When a surface Ta atom (bonded to 10 Ta, and to C and O of the adsorbate; level with the adsorbate-free surface's top heavy atom; one of 4 alike) beside the adsorbed product of the step Ru(dmbd)(CO)3 → Ru(dmbd)(CO)2* + CO* (dmbd = 2,3-dimethylbutadiene) on clean Ta(110) (adsorbate coverage of 0.81 per nm²) is calculated with RPBE ΔSCF on r2SCAN+rVV10 geometries (remark: its lab check passed, but had no case like this; the product may have lower forms), the Ta 4f7/2 core-level binding energy (CLBE, Fermi-level reference, aligned to one measured peak) is 22.19 eV and the Ta 4f7/2 BE shift from the substrate signal is 0.62 eV.